Simulation summary

Within r2SCAN, cubic Sn3P4 (tin phosphide) (P-43m) (remark: without LO-TO splitting) is found to have a highest optical phonon frequency at Γ of 320 cm^-1.